DFT results

r2SCAN meta-GGA run on amorphous InGaZnO_x (In/Ga/Zn molar ratio 2/1/2), Zn atom (neighbours O at 1.88, 1.93 and 1.94 Å; nearest metal In at 3.00 Å; 2.14 Å from the defect) at an O vacancy (charge +1; the missing O was bonded to 3 In and 1 Zn; nearest metals In at 2.0 Å, Zn at 2.1 Å, In at 2.2 Å, In at 2.6 Å and Zn at 3.6 Å) (remark: a learned potential made the glass; this form is never the stable one in HSE06) finished: integrated s spin density within the atom's PAW sphere = 0.003 electrons, p-electron spin moment of the atom within its PAW sphere = 0.008 electrons, d-projected spin population within the atomic PAW sphere = 0.009 electrons
HSE06 on r2SCAN geometries run on amorphous InGaZnO_x (In/Ga/Zn molar ratio 3/1/1), In atom (neighbours O at 2.02, 2.11, 2.13, 2.17 and 2.45 Å; nearest metal In at 3.24 Å; 4.25 Å from the defect) at an O vacancy (charge +1; the missing O was bonded to 2 In and 1 Ga; nearest metals Ga at 1.9 Å, In at 2.2 Å, In at 2.6 Å, In at 3.5 Å and In at 3.7 Å) (remark: a learned potential made the glass; it may ionize in a larger cell; this form is never the stable one in HSE06) finished: integrated s spin density within the atom's PAW sphere = 0.013 electrons, p-electron spin moment of the atom within its PAW sphere = 0.005 electrons, d-projected spin population within the atomic PAW sphere = 0.001 electrons
r2SCAN meta-GGA run on amorphous indium gallium oxide with an atomic In:Ga ratio of 1:2, In atom (neighbours O at 2.07, 2.11, 2.13 and 2.24 Å; nearest metal Ga at 2.81 Å; 2.77 Å from the defect) with the most spin in its sphere at an O vacancy holding one H (charge 0; as H on metal; the missing O was bonded to 3 In and 1 Ga; nearest metals Ga at 1.8 Å, In at 2.2 Å, In at 2.4 Å, In at 2.8 Å and Ga at 3.0 Å) (remark: a learned potential made the glass; this form is never the stable one in HSE06) finished: integrated s spin density within the atom's PAW sphere = 0.082 electrons, p-electron spin moment of the atom within its PAW sphere = 0.059 electrons, d-projected spin population within the atomic PAW sphere = 0.014 electrons
LAK on r2SCAN geometries run on amorphous In-Ga-Zn oxide (In:Ga:Zn = 1:1:2), In atom (neighbours O at 2.08, 2.12, 2.12, 2.15 and 2.53 Å; nearest metal Ga at 3.07 Å; 4.18 Å from the defect) at an O vacancy (charge +1; the missing O was bonded to 1 In, 1 Ga and 2 Zn; nearest metals Zn at 1.9 Å, Zn at 1.9 Å, In at 2.2 Å, Ga at 2.9 Å and Ga at 3.6 Å) (remark: a learned potential made the glass; it may ionize in a larger cell; this form is never the stable one in HSE06) finished: integrated s spin density within the atom's PAW sphere = 0.003 electrons, p-electron spin moment of the atom within its PAW sphere = 0.001 electrons, d-projected spin population within the atomic PAW sphere = 0.000 electrons
HSE06 on r2SCAN geometries run on amorphous InGaZnO4 generated with a cooling rate of 270 K/ps, O atom (neighbours Zn at 1.90 Å (which has 3 O), Zn at 2.03 Å (4 O), In at 2.15 Å (3 O), Zn at 2.19 Å (5 O); 2.53 Å from the defect) at an O vacancy (charge +1; the missing O was bonded to 1 In and 3 Zn; nearest metals In at 1.6 Å, Zn at 1.9 Å, Zn at 2.3 Å, Zn at 2.4 Å and Ga at 3.6 Å) (remark: a learned potential made the glass; this form is never the stable one in HSE06) finished: integrated s spin density within the atom's PAW sphere = 0.006 electrons, p-electron spin moment of the atom within its PAW sphere = 0.081 electrons
LAK on r2SCAN geometries run on amorphous InGaZnO_x (In/Ga/Zn molar ratio 1/1/4), Zn atom (neighbours O at 2.00, 2.00, 2.03 and 2.05 Å; H at 1.76 Å; nearest metal Zn at 2.99 Å; 1.76 Å from the defect) at interstitial H (charge 0; as H on metal; nearest metals Zn at 1.8 Å, Zn at 1.9 Å, Zn at 2.9 Å, Zn at 2.9 Å and Ga at 3.2 Å) (remark: a learned potential made the glass; this form is never the stable one in HSE06) finished: integrated s spin density within the atom's PAW sphere = -0.011 electrons, p-electron spin moment of the atom within its PAW sphere = -0.004 electrons, d-projected spin population within the atomic PAW sphere = 0.068 electrons
r2SCAN meta-GGA run on amorphous indium zinc oxide with an atomic In:Zn ratio of 1:5, Zn atom (neighbours O at 1.89, 1.94 and 1.97 Å; nearest metal Zn at 3.00 Å; 2.28 Å from the defect) at an O vacancy (charge +1; the missing O was bonded to 1 In and 3 Zn; nearest metals Zn at 2.0 Å, In at 2.0 Å, Zn at 2.3 Å, Zn at 2.4 Å and Zn at 3.6 Å) (remark: a learned potential made the glass; this form is never the stable one in HSE06) finished: integrated s spin density within the atom's PAW sphere = 0.005 electrons, p-electron spin moment of the atom within its PAW sphere = 0.010 electrons, d-projected spin population within the atomic PAW sphere = 0.006 electrons
HSE06 on r2SCAN geometries run on amorphous In-Ga-Zn oxide (In:Ga:Zn = 1:3:6), O atom (neighbours Ga at 1.79 Å (which has 3 O), Zn at 1.91 Å (4 O), Zn at 1.94 Å (4 O); 3.23 Å from the defect) at an O vacancy (charge +1; the missing O was bonded to 1 Ga and 2 Zn; nearest metals Ga at 1.6 Å, Zn at 1.7 Å, Zn at 2.6 Å, Ga at 3.0 Å and Zn at 3.7 Å) (remark: a learned potential made the glass; this form is never the stable one in HSE06) finished: integrated s spin density within the atom's PAW sphere = 0.003 electrons, p-electron spin moment of the atom within its PAW sphere = 0.062 electrons
LAK on r2SCAN geometries run on amorphous In-Ga-Zn oxide (In:Ga:Zn = 3:1:2), Zn atom (neighbours O at 1.89, 1.99 and 2.06 Å; nearest metal Zn at 2.82 Å; 2.08 Å from the defect) with the most spin in its sphere at an O vacancy (charge +1; the missing O was bonded to 1 In, 1 Ga and 2 Zn; nearest metals Zn at 2.1 Å, Zn at 2.1 Å, In at 2.5 Å, Ga at 2.9 Å and Ga at 3.2 Å) (remark: a learned potential made the glass; it may ionize in a larger cell; this form is never the stable one in HSE06) finished: integrated s spin density within the atom's PAW sphere = 0.069 electrons, p-electron spin moment of the atom within its PAW sphere = 0.053 electrons, d-projected spin population within the atomic PAW sphere = -0.002 electrons
r2SCAN meta-GGA run on amorphous InGaZnO_x (In/Ga/Zn molar ratio 1/2/1), Zn atom (neighbours O at 1.87, 1.95 and 1.96 Å; nearest metal Ga at 2.98 Å; 1.88 Å from the defect) at an O vacancy (charge +1; the missing O was bonded to 2 Ga and 1 Zn; nearest metals Ga at 1.9 Å, Zn at 1.9 Å, Ga at 1.9 Å, Ga at 3.1 Å and Ga at 3.3 Å) (remark: a learned potential made the glass; the structure isn't a minimum in HSE06; this form is never the stable one in HSE06) finished: integrated s spin density within the atom's PAW sphere = 0.007 electrons, p-electron spin moment of the atom within its PAW sphere = 0.021 electrons, d-projected spin population within the atomic PAW sphere = 0.015 electrons
HSE06 on r2SCAN geometries run on amorphous gallium zinc oxide with an atomic Ga:Zn ratio of 1:1, Ga atom (neighbours O at 1.82, 1.84, 1.84 and 1.95 Å; nearest metal Ga at 2.89 Å; 3.9 Å from the defect) at an O vacancy (charge +1; the missing O was bonded to 2 Ga and 1 Zn; nearest metals Ga at 1.8 Å, Zn at 2.0 Å, Ga at 2.7 Å, Ga at 3.5 Å and Ga at 3.6 Å) (remark: a learned potential made the glass; this form is never the stable one in HSE06) finished: integrated s spin density within the atom's PAW sphere = 0.001 electrons, p-electron spin moment of the atom within its PAW sphere = -0.001 electrons, d-projected spin population within the atomic PAW sphere = 0.001 electrons
HSE06 on r2SCAN geometries run on amorphous gallium zinc oxide with an atomic Ga:Zn ratio of 1:2, Ga atom (neighbours O at 1.83, 1.86, 1.86 and 1.90 Å; nearest metal Ga at 3.00 Å; 2.71 Å from the defect) at interstitial H (charge 0; as H on metal; nearest metals Zn at 1.7 Å, Ga at 1.9 Å, Ga at 2.7 Å, Zn at 2.9 Å and Ga at 2.9 Å) (remark: a learned potential made the glass; the structure isn't a minimum in HSE06; this form is never the stable one in HSE06) finished: integrated s spin density within the atom's PAW sphere = -0.001 electrons, p-electron spin moment of the atom within its PAW sphere = -0.002 electrons, d-projected spin population within the atomic PAW sphere = 0.000 electrons